{"compound": "amorphous Si₅₂N₅₆H₁₆ (a model of Si-rich SiN:H at 13 at.% H concentration)", "system": "reaction Si-H + HBr → Si-Br + H2 of one molecule with one Si-H bond, a single 1.48 Å bond taken as typical, Si under attack has 1 Si–H and 3 Si–N bonds, leaving H is bonded to 1 Si", "method": "PBE0-D3(BJ) on r²SCAN+rVV10 geometries", "remark": "the glass is a bond-switching model", "calculated E_g(Γ) before the molecule arrives [eV]": 4.09}
{"compound": "amorphous Hf2Si2O5N2", "system": "reaction Si-O + H2 → Si-H + H-O of one molecule with one Si-O bond, at one 1.63 Å bond picked as typical, with the attacked Si bonded to 1 O and 3 N, and the leaving O to 2 Si at an angle of 132° to the bond", "method": "PBE0-D3(BJ) on r²SCAN+rVV10 geometries", "remark": "a learned potential made the glass; the attacked bond doesn't fully break", "calculated Γ-point band gap of the product supercell [eV]": 4.56}